Calculated properties

## NbCuO<sub>3</sub> [R-3c]
DFT-r2SCAN results
average QTAIM charge of Cu: 0.85 e
average QTAIM charge of Nb: 2.84 e
average QTAIM charge of O: -1.23 e

## Nd3Ru2Ge2 [Pbcm]
DFT-r2SCAN results
density of states at the Fermi energy: 0.35 per eV per atom

## KH3As4O12 [P1]
DFT-r2SCAN results
cell volume per atom: 12 Å³/atom

## K<sub>3</sub>Cs<sub>5</sub>I<sub>8</sub> [R-3m]
r2SCAN+rVV10 results
average QTAIM charge of Cs: 0.81 e
average QTAIM charge of K: 0.84 e
average QTAIM charge of I: -0.82 e